First-principles data

a-In–Ga–Zn–O with cation ratio In:Ga:Zn = 2:3:1, O atom (bonded to 1 Ga and 2 Zn at 1.78 to 1.95 Å), quenched, defect-free, sample ID 4 by DFT (r2SCAN) (remark: such values missed their lab check; a learned potential made the glass) → nuclear quadrupole coupling constant C_Q of ¹⁷O 5.29 MHz, quadrupolar asymmetry 0.70
a-In–Ga–Zn–O with cation ratio In:Ga:Zn = 1:3:2, O atom (bonded to 2 Ga and 1 Zn; 3.58 Å from the defect) at an O vacancy (charge 0; the missing O was bonded to 2 In and 1 Ga; nearest metals In at 1.3 Å, In at 1.8 Å, Ga at 2.9 Å, Zn at 3.3 Å and Zn at 3.5 Å) by DFT (r2SCAN) (remark: such values missed their lab check; a learned potential made the glass) → nuclear quadrupole coupling constant C_Q of ¹⁷O 5.33 MHz, quadrupolar asymmetry 0.72
amorphous Ga-Zn oxide (Ga:Zn = 5:1), O atom (bonded to 2 Ga and 1 Zn; 2.68 Å from the defect) at an O vacancy (charge +2; the missing O was bonded to 2 Ga and 2 Zn; nearest metals Ga at 2.2 Å, Ga at 2.4 Å, Zn at 2.5 Å, Zn at 2.8 Å and Ga at 3.4 Å) by HSE06 on r2SCAN geometries (remark: such values missed their lab check; a learned potential made the glass) → nuclear quadrupole coupling constant C_Q of ¹⁷O 6.59 MHz
gallium zinc oxide (amorphous, 1 Ga per 2 Zn), O atom (bonded to 2 Ga and 1 Zn at 1.86 to 1.96 Å) (the higher in coupling of 2 such), quenched, defect-free, sample ID 5 by DFT (r2SCAN) (remark: such values missed their lab check; a learned potential made the glass; the sign means little, as η is near 1) → nuclear quadrupole coupling constant C_Q of ¹⁷O 5.29 MHz, quadrupolar asymmetry 0.92
gallium zinc oxide (amorphous, 2 Ga per 1 Zn), O atom (bonded to 1 Ga and 2 Zn at 1.78 to 1.98 Å), quenched, defect-free, sample ID 7 by HSE06 on r2SCAN geometries (remark: such values missed their lab check; a learned potential made the glass) → nuclear quadrupole coupling constant C_Q of ¹⁷O 5.35 MHz
a-In–Ga–Zn–O with cation ratio In:Ga:Zn = 1:3:6, O atom (bonded to 1 In and 3 Zn; 3.77 Å from the defect) at interstitial H (charge +1; as a hydroxyl; nearest metals Zn at 2.3 Å, Zn at 2.4 Å, Zn at 2.5 Å, Ga at 2.8 Å and Zn at 2.8 Å) by HSE06 on r2SCAN geometries (remark: such values missed their lab check; a learned potential made the glass) → nuclear quadrupole coupling constant C_Q of ¹⁷O 4.73 MHz
indium gallium oxide (amorphous, 1 In per 1 Ga), O atom (bonded to 3 In and 1 Ga; 2.46 Å from the defect) at an O vacancy (charge 0; the missing O was bonded to 3 In and 1 Ga; nearest metals Ga at 1.6 Å, In at 2.1 Å, In at 2.3 Å, In at 2.6 Å and In at 3.2 Å) by HSE06 on r2SCAN geometries (remark: such values missed their lab check; a learned potential made the glass) → nuclear quadrupole coupling constant C_Q of ¹⁷O 4.03 MHz
gallium zinc oxide (amorphous, 1 Ga per 1 Zn), O atom (bonded to 2 Ga and 1 Zn; 3.00 Å from the defect) at interstitial H (charge +1; as a hydroxyl; nearest metals Ga at 2.4 Å, Ga at 2.4 Å, Zn at 2.5 Å, Zn at 2.6 Å and Zn at 2.9 Å) by DFT (r2SCAN) (remark: such values missed their lab check; a learned potential made the glass) → nuclear quadrupole coupling constant C_Q of ¹⁷O -5.48 MHz, quadrupolar asymmetry 0.71
indium gallium oxide (amorphous, 3 In per 1 Ga), O atom (bonded to 4 In; 3.89 Å from the defect) at an O vacancy (charge +2; the missing O was bonded to 3 In and 1 Ga; nearest metals In at 2.2 Å, Ga at 2.2 Å, In at 2.3 Å, In at 2.5 Å and In at 3.3 Å) by HSE06 on r2SCAN geometries (remark: such values missed their lab check; a learned potential made the glass; the structure isn't a minimum in HSE06) → nuclear quadrupole coupling constant C_Q of ¹⁷O -1.58 MHz
indium gallium oxide (amorphous, 1 In per 2 Ga), O atom (bonded to 3 In and 1 Ga; 3.49 Å from the defect) at interstitial H (charge +1; as a hydroxyl; nearest metals Ga at 2.4 Å, In at 2.6 Å, In at 2.7 Å, In at 2.9 Å and Ga at 3.1 Å) by DFT (r2SCAN) (remark: such values missed their lab check; a learned potential made the glass) → nuclear quadrupole coupling constant C_Q of ¹⁷O 1.38 MHz, quadrupolar asymmetry 0.63
a-In–Ga–Zn–O with cation ratio In:Ga:Zn = 4:1:1, O atom (bonded to 2 In and 1 Ga; 3.68 Å from the defect) at an O vacancy holding one H (charge -1; as H on metal; the missing O was bonded to 4 In; nearest metals In at 1.9 Å, In at 1.9 Å, In at 2.2 Å, In at 2.7 Å and In at 3.9 Å) by DFT (r2SCAN) (remark: such values missed their lab check; a learned potential made the glass; it may ionize in a larger cell; metals trap two of the electrons, and in HSE06 such forms are almost never as stable as charge +1) → nuclear quadrupole coupling constant C_Q of ¹⁷O 5.89 MHz, quadrupolar asymmetry 0.51
a-In–Ga–Zn–O with cation ratio In:Ga:Zn = 3:2:1, O atom (bonded to 2 Ga and 1 Zn; 2.72 Å from the defect) at an O vacancy (charge 0; the missing O was bonded to 1 Ga and 3 Zn; nearest metals Zn at 1.6 Å, Ga at 1.7 Å, Zn at 2.3 Å, Zn at 2.5 Å and In at 3.2 Å) by LAK on r2SCAN geometries (remark: such values missed their lab check; a learned potential made the glass) → nuclear quadrupole coupling constant C_Q of ¹⁷O 4.66 MHz
a-In–Ga–Zn–O with cation ratio In:Ga:Zn = 3:1:1, O atom (bonded to 2 In and 1 Zn; 3.45 Å from the defect) at an O vacancy (charge 0; the missing O was bonded to 2 In and 2 Zn; nearest metals Zn at 1.6 Å, Zn at 1.8 Å, In at 1.8 Å, In at 2.5 Å and Zn at 3.7 Å) by HSE06 on r2SCAN geometries (remark: such values missed their lab check; a learned potential made the glass) → nuclear quadrupole coupling constant C_Q of ¹⁷O 4.65 MHz
amorphous In-Ga-Zn oxide (In:Ga:Zn = 2:1:3), O atom (bonded to 2 Ga and 2 Zn; 2.49 Å from the defect) at an O vacancy holding one H (charge +1; as H on metal; the missing O was bonded to 1 In, 1 Ga and 2 Zn; nearest metals Zn at 1.8 Å, Zn at 1.9 Å, In at 2.2 Å, Ga at 2.3 Å and Zn at 3.4 Å) by HSE06 on r2SCAN geometries (remark: such values missed their lab check; a learned potential made the glass) → nuclear quadrupole coupling constant C_Q of ¹⁷O 4.04 MHz
indium zinc oxide (amorphous, 1 In per 2 Zn), O atom (bonded to 2 In and 2 Zn; 3.88 Å from the defect) at an O vacancy holding one H (charge -1; as H on metal; the missing O was bonded to 2 In and 2 Zn; nearest metals Zn at 1.9 Å, In at 2.1 Å, In at 2.3 Å, Zn at 2.7 Å and Zn at 3.2 Å) by DFT (r2SCAN) (remark: such values missed their lab check; a learned potential made the glass; it may ionize in a larger cell; metals trap two of the electrons, and in HSE06 such forms are almost never as stable as charge +1) → nuclear quadrupole coupling constant C_Q of ¹⁷O 1.46 MHz, quadrupolar asymmetry 0.62
indium zinc oxide (amorphous, 2 In per 1 Zn), O atom (bonded to 3 In at 2.09 to 2.11 Å), quenched, defect-free, sample ID 4 by DFT (r2SCAN) (remark: such values missed their lab check; a learned potential made the glass) → nuclear quadrupole coupling constant C_Q of ¹⁷O 4.46 MHz, quadrupolar asymmetry 0.40
indium gallium oxide (amorphous, 2 In per 1 Ga), O atom (bonded to 3 In at 2.06 to 2.20 Å), quenched, defect-free, sample ID 4 by HSE06 on r2SCAN geometries (remark: such values missed their lab check; a learned potential made the glass) → nuclear quadrupole coupling constant C_Q of ¹⁷O 4.73 MHz
a-In–Ga–Zn–O with cation ratio In:Ga:Zn = 1:1:2, O atom (bonded to 1 In and 2 Ga; 3.55 Å from the defect) at interstitial H (charge -1; as a hydroxyl; nearest metals Zn at 2.4 Å, Zn at 2.5 Å, Zn at 2.5 Å, Ga at 2.5 Å and Zn at 2.9 Å) by LAK on r2SCAN geometries (remark: such values missed their lab check; a learned potential made the glass; it may ionize in a larger cell; metals trap two of the electrons, and in HSE06 such forms are almost never as stable as charge +1) → nuclear quadrupole coupling constant C_Q of ¹⁷O 4.84 MHz
a-Ga2O3, O atom (bonded to 3 Ga at 1.85 to 2.05 Å), quenched, defect-free, sample ID 8 by HSE06 on r2SCAN geometries (remark: such values missed their lab check; a learned potential made the glass) → nuclear quadrupole coupling constant C_Q of ¹⁷O 6.26 MHz
amorphous InGaZnO4 generated with a cooling rate of 3 K/ps, O atom (bonded to 1 In and 3 Zn; 3.67 Å from the defect) at an O vacancy (charge +2; the missing O was bonded to 2 Ga and 2 Zn; nearest metals Ga at 2.1 Å, Zn at 2.2 Å, Zn at 2.3 Å, Ga at 2.4 Å and In at 3.4 Å) by HSE06 on r2SCAN geometries (remark: such values missed their lab check; a learned potential made the glass) → nuclear quadrupole coupling constant C_Q of ¹⁷O 1.26 MHz
indium zinc oxide (amorphous, 1 In per 1 Zn), O atom (bonded to 3 In; 3.52 Å from the defect) at interstitial H (charge -1; as a hydroxyl; nearest metals Zn at 2.5 Å, In at 2.6 Å, In at 2.8 Å, Zn at 2.8 Å and In at 3.5 Å) by DFT (r2SCAN) (remark: such values missed their lab check; a learned potential made the glass; it may ionize in a larger cell; metals trap two of the electrons, and in HSE06 such forms are almost never as stable as charge +1; includes a lasting rearrangement of the glass) → nuclear quadrupole coupling constant C_Q of ¹⁷O 5.81 MHz, quadrupolar asymmetry 0.32
a-In–Ga–Zn–O with cation ratio In:Ga:Zn = 5:1:3, O atom (bonded to 3 In and 1 Zn at 1.94 to 2.29 Å), quenched, defect-free, sample ID 6 by HSE06 on r2SCAN geometries (remark: such values missed their lab check; a learned potential made the glass) → nuclear quadrupole coupling constant C_Q of ¹⁷O 2.64 MHz
indium gallium oxide (amorphous, 1 In per 5 Ga), O atom (bonded to 3 Ga; 2.54 Å from the defect) at an O vacancy holding two H (charge +2; as one H on metal and a hydroxyl; the missing O was bonded to 3 Ga; nearest metals Ga at 1.9 Å, Ga at 2.2 Å, Ga at 2.3 Å, In at 3.5 Å and Ga at 3.7 Å) by DFT (r2SCAN) (remark: such values missed their lab check; a learned potential made the glass) → nuclear quadrupole coupling constant C_Q of ¹⁷O 6.12 MHz, quadrupolar asymmetry 0.55
amorphous In-Ga-Zn oxide (In:Ga:Zn = 1:2:1), O atom (bonded to 2 Ga and 1 Zn at 1.82 to 1.97 Å), defect-free, quenched sample 5 by HSE06 on r2SCAN geometries (remark: such values missed their lab check; a learned potential made the glass; the sign means little, as η is near 1) → nuclear quadrupole coupling constant C_Q of ¹⁷O -5.55 MHz
a-In–Ga–Zn–O with cation ratio In:Ga:Zn = 4:2:3, O atom (bonded to 2 In and 1 Ga; 3.23 Å from the defect) at an O vacancy holding one H (charge -1; as H on metal; the missing O was bonded to 3 In and 1 Zn; nearest metals In at 2.0 Å, In at 2.0 Å, Zn at 2.3 Å, In at 2.7 Å and Zn at 3.2 Å) by HSE06 on r2SCAN geometries (remark: such values missed their lab check; a learned potential made the glass; it may ionize in a larger cell; metals trap two of the electrons, and in HSE06 such forms are almost never as stable as charge +1) → nuclear quadrupole coupling constant C_Q of ¹⁷O 4.59 MHz
a-In–Ga–Zn–O with cation ratio In:Ga:Zn = 5:1:6, O atom (bonded to 2 In and 2 Zn at 2.06 to 2.20 Å), quenched, defect-free, sample ID 5 by HSE06 on r2SCAN geometries (remark: such values missed their lab check; a learned potential made the glass) → nuclear quadrupole coupling constant C_Q of ¹⁷O 5.25 MHz
indium zinc oxide (amorphous, 5 In per 1 Zn), O atom (bonded to 4 In; 2.63 Å from the defect) at an O vacancy holding two H (charge 0; as two H on metals; the missing O was bonded to 3 In; nearest metals In at 1.8 Å, In at 2.2 Å, In at 2.3 Å, In at 3.1 Å and In at 3.3 Å) by HSE06 on r2SCAN geometries (remark: such values missed their lab check; a learned potential made the glass; includes a lasting rearrangement of the glass) → nuclear quadrupole coupling constant C_Q of ¹⁷O 2.09 MHz
amorphous In-Ga-Zn oxide (In:Ga:Zn = 2:1:1), O atom (bonded to 2 In, 1 Ga and 1 Zn at 1.93 to 2.44 Å), defect-free, quenched sample 8 by DFT (r2SCAN) (remark: such values missed their lab check; a learned potential made the glass) → nuclear quadrupole coupling constant C_Q of ¹⁷O -3.52 MHz, quadrupolar asymmetry 0.55
indium zinc oxide (amorphous, 1 In per 5 Zn), O atom (bonded to 4 Zn at 1.92 to 2.17 Å), quenched, defect-free, sample ID 4 by HSE06 on r2SCAN geometries (remark: such values missed their lab check; a learned potential made the glass) → nuclear quadrupole coupling constant C_Q of ¹⁷O 1.01 MHz
a-In2O3, O atom (bonded to 4 In; 2.64 Å from the defect) at an O vacancy with one H 2.6 Å away (charge -1; as H on metal; the missing O was bonded to 4 In; the metals nearest to the vacant site are In at 1.8 Å, In at 2.1 Å, In at 2.3 Å, In at 3.0 Å and In at 3.9 Å) by DFT (r2SCAN) (remark: such values missed their lab check; a learned potential made the glass; it may ionize in a larger cell; metals trap two of the electrons, and in HSE06 such forms are almost never as stable as charge +1) → nuclear quadrupole coupling constant C_Q of ¹⁷O 1.93 MHz, quadrupolar asymmetry 0.63
amorphous In-Ga-Zn oxide (In:Ga:Zn = 1:4:1), O atom (bonded to 1 In, 1 Ga and 1 Zn; 3.18 Å from the defect) at an O vacancy (charge 0; the missing O was bonded to 1 In, 1 Ga and 1 Zn; nearest metals Ga at 1.5 Å, In at 1.6 Å, Zn at 2.2 Å, Ga at 3.3 Å and Ga at 3.6 Å) by HSE06 on r2SCAN geometries (remark: such values missed their lab check; a learned potential made the glass) → nuclear quadrupole coupling constant C_Q of ¹⁷O 6.25 MHz
amorphous In-Ga-Zn oxide (In:Ga:Zn = 1:1:4), O atom (bonded to 1 In and 3 Zn; 2.86 Å from the defect) at an O vacancy holding one H (charge +1; as H on metal; the missing O was bonded to 1 In and 3 Zn; nearest metals Zn at 1.8 Å, Zn at 1.8 Å, Zn at 2.0 Å, In at 2.4 Å and Ga at 3.6 Å) by DFT (r2SCAN) (remark: such values missed their lab check; a learned potential made the glass) → nuclear quadrupole coupling constant C_Q of ¹⁷O -1.82 MHz, quadrupolar asymmetry 0.72